DFT results

crystal & space group & system & theory & remark & surface energy [J m⁻²] \\
\hline
Ag$_{2}$BiPSr$_{2}$ & P3m1 & (11$\bar{2}$0) surface, 9.3 Å thick film & hybrid DFT (HSE06) & doubtful: it includes the strain energy of another functional's geometry & 0.51 \\
NbO$_{4}$Ti & Pmma & (100) surface, 5.8 Å thick film & N12 & doubtful: it includes the strain energy of another functional's geometry & 0.18 \\
silver tetraiodomercurate (Ag$_{2}$HgI$_{4}$) & I$\bar{4}$2m & (101) surface, 5.7 Å thick film & r²SCAN+SOC & doubtful: it includes the strain energy of another functional's geometry & 0.10 \\
ordered Sc$_{0.5}$Al$_{0.5}$N & P4/nmm & (101) surface, 11.5 Å thick film & PET-MAD-S 1.6 (machine-learned potential) & - & 3.02 \\
Pt6Cu5Sb & Immm & (001) surface, 5.9 Å film & hybrid DFT (HSE06) & doubtful: it includes the strain energy of another functional's geometry & 1.92 \\
Br$_{7}$Mn$_{2}$Rb$_{3}$ & I4/mmm & (001) surface, 13.6 Å thick film & DFT (r2SCAN) & not the ground state & 0.09 \\
AgHfNb & P4/nmm & (100) surface, 5.1 Å thick film & MACE-MPA-0 (machine-learned potential) & - & 1.70 \\
Al$_{3}$Co$_{2}$Mn & P4/mmm & (110) surface, 8.0 Å thick film & DFT-LDA & doubtful: it includes the strain energy of another functional's geometry & 2.61 \\
BaFeMnP$_{2}$ & I$\bar{4}$m2 & (100) surface, 5.7 Å thick film & r²SCAN+rVV10 & doubtful: it includes the strain energy of another functional's geometry & 1.18 \\
CuMgP & P6$_{3}$mc & (11$\bar{2}$0) surface, 3.9 Å thick film & vdW-DF2 & doubtful: it includes the strain energy of another functional's geometry & 0.70 \\
CuPd & R$\bar{3}$m & (10$\bar{1}$0) surface, 9.3 Å thick film & hybrid DFT (HSE06) & doubtful: it includes the strain energy of another functional's geometry & 1.52 \\
Mg2Y6C & C2/m & (110) surface, 11.4 Å film & DFT (r2SCAN) & doubtful: it includes the strain energy of another functional's geometry & 1.08 \\
CHf$_{6}$N$_{5}$ & C2/m & (100) surface, 13.5 Å thick film & MACE-MPA-0 (machine-learned potential) & - & 1.27 \\
Ir$_{4}$Ti$_{4}$Zr$_{5}$ & I4/m & (110) surface, 7.5 Å thick film & hybrid DFT (HSE06) & doubtful: it includes the strain energy of another functional's geometry & 2.32 \\
Hf$_{2}$VZn & P4/mmm & (110) surface, 6.9 Å thick film & DFT (PBEsol) & doubtful & 2.02 \\
Ge$_{2}$Ni$_{2}$Zr & I4/mmm & (100) surface, 7.6 Å thick film & DFT (PBEsol) & - & 2.10 \\
AsN$_{2}$U$_{2}$ & P$\bar{3}$m1 & (11$\bar{2}$0) surface, 7.6 Å thick film & DFT-LDA & - & 1.81 \\
Zn2In3 & P4/mbm & (100) surface, 7.2 Å film & DFT (r2SCAN) & - & 0.43 \\
ordered Ba$_{0.5}$Sr$_{1.5}$Zn & P4mm & (110) surface, 8.3 Å thick film & r²SCAN+SOC & doubtful: it includes the strain energy of another functional's geometry & 0.47 \\
PdSbSr & I4$_{1}$md & (100) surface, 11.2 Å thick film & DFT-LDA & doubtful: it includes the strain energy of another functional's geometry & 0.98 \\
Cu$_{2}$MnRb$_{2}$Te$_{4}$ & C2/m & (110) surface, 7.6 Å thick film & PET-OMat-S (machine-learned potential) & - & 0.23 \\
AsTiZr & I4/mmm & (100) surface, 5.6 Å thick film & r²SCAN+SOC & doubtful: it includes the strain energy of another functional's geometry & 1.99 \\
NbRuP & Pnma & (010) surface, 7.4 Å film & hybrid DFT (HSE06) & doubtful: it includes the strain energy of another functional's geometry & 2.93 \\
Sc3Pd2 & P4/mbm & (100) surface, 7.3 Å film & MS1 & doubtful: it includes the strain energy of another functional's geometry & 1.53 \\